DFT results

At the r2SCAN+rVV10 with PBEsol's Born charges and ε∞ level, a coherent rutile TiO₂/ZrO₂ multilayer with periodic (100) stacking (3 and 1 cation planes in turn, stress-free, space group P2, the ideal rutile cell's axes, single domain at 0 K and fixed strain) (remark: this method missed its lab check; the cell is polar, so this may be a frozen ferroelectric's response; undoped rutile TiO2 comes out much too soft) shows an orientationally averaged static dielectric constant of 86.3, a static dielectric constant perpendicular to the layers of 75.9, a static dielectric constant along a of 75.9, a static εr along b of 85.9 and a c-axis static dielectric constant of 97.1. According to HSE06 hybrid DFT, t-phase Hf₀.₅Zr₀.₅O₂ (P42/nmc) doped with 3.12% Gd (cation-site basis) and 1.56% F (anion-site basis) (no applied stress, one SQS realization with cell contents Zr₁₆Hf₁₅GdO₆₃F) (remark: the same calculation in r2SCAN+rVV10 missed its lab check; functionals disagree widely) has a mean static k value at fixed strain of 73.3, a smallest principal component of the clamped static dielectric tensor of 18.7, an intermediate principal value of the clamped static dielectric tensor of 96.7 and a largest principal static dielectric constant at fixed strain of 104.4. At the r2SCAN+rVV10 level, Al-doped tetragonal (P42/nmc) ZrO₂ with Al on 6.25% of cation sites and compensating vacancies on 1.56% of O sites (lattice-matched to the polar phase's (001) plane under -1% biaxial strain, own minimum-energy orientation, cation disorder from a single Zr₃₀Al₂O₆₃ SQS) (remark: this method missed its lab check) shows a mean static k value at fixed strain of 37.3, an out-of-plane static permittivity at fixed strain, fourfold axis in plane of 47.8, a smallest principal component of the clamped static dielectric tensor of 18.9, an intermediate principal value of the clamped static dielectric tensor of 44.7 and a largest principal static dielectric constant at fixed strain of 48.2. According to DFT (PBEsol), m-phase Hf₀.₅Zr₀.₅O₂ (P21/c) with a germanium content of 6.25% of all cations (lattice-matched to the polar phase's (111) plane under -1% biaxial strain, own minimum-energy orientation, cation disorder from a single Hf₁₅Zr₁₅Ge₂O₆₄ SQS) (remark: not checked against measurements; the monoclinic phase is strongly distorted) has a mean static k value at fixed strain of 23.4, an out-of-plane static dielectric constant at constant strain, long axis about 55° and twofold axis about 55° off the film normal, the normal lying in its acute angle of 22.2, a ⟨ε∞⟩ of 5.10, a smallest principal component of the clamped static dielectric tensor of 16.9, an intermediate principal value of the clamped static dielectric tensor of 23.2 and a largest principal static dielectric constant at fixed strain of 30.1. According to DFT (PBEsol), tetragonal (P42/nmc) HfO2 with Sn on 3.12% of the cation sites and uncompensated vacancies on 3.12% of the O sites (stress-free, one quasi-random Hf31SnO62 cell) (remark: the same calculation in r2SCAN+rVV10 missed its lab check; the tetragonal cell is distorted, and is tetragonal only on average; the cell is held, and may deform if free; linear only in small fields; functionals disagree widely; the atoms moved further after the cell was relaxed, which leaves some stress) has a mean static k value at fixed strain of 30.0, a smallest principal component of the clamped static dielectric tensor of 20.1, an intermediate principal value of the clamped static dielectric tensor of 33.9 and a largest principal static dielectric constant at fixed strain of 36.0. According to r2SCAN+rVV10, Pca2₁ ZrO₂ with Ge on 6.25% of cation sites, the dopants filling neighbouring cation planes one after another along b (fully relaxed Zr₃₀Ge₂O₆₄ supercell) (remark: linear only in small fields; functionals disagree widely) has a mean static k value at fixed strain of 28.4, a clamped static relative permittivity along a (long axis) of 20.8, a constant-strain static dielectric constant, b-axis component of 28.3 and a static dielectric tensor component ε33 at fixed strain, with 3 along the polar axis c of 36.1. According to HSE06 hybrid DFT, the polar o-phase of ZrO₂ (Pca2_1) with Sn substituting 3.12% of the cations and 3.12% of the O sites left vacant without charge compensation (no applied stress, one SQS realization with cell contents Zr₃₁SnO₆₂) (remark: not checked against measurements) has a mean static k value at fixed strain of 26.6, a ⟨ε∞⟩ of 5.00, a clamped static relative permittivity along a (long axis) of 23.1, a constant-strain static dielectric constant, b-axis component of 28.0 and a static dielectric tensor component ε33 at fixed strain, with 3 along the polar axis c of 28.7. According to DFT (PBEsol), Sc-doped tetragonal (P42/nmc) Hf₀.₅Zr₀.₅O₂ with Sc on 12.5% of cation sites and compensating vacancies on 3.12% of O sites (lattice-matched to the polar phase's (111) plane under +2% biaxial strain, own minimum-energy orientation, cation disorder from a single Hf₁₄Zr₁₄Sc₄O₆₂ SQS) (remark: the same calculation in r2SCAN+rVV10 missed its lab check; the tetragonal cell is distorted, and is tetragonal only on average) has a mean static k value at fixed strain of 32.0, a zero-frequency out-of-plane permittivity, strain-clamped, with the fourfold axis roughly 55° from the film normal of 27.2, a smallest principal component of the clamped static dielectric tensor of 22.8, an intermediate principal value of the clamped static dielectric tensor of 31.7 and a largest principal static dielectric constant at fixed strain of 41.4.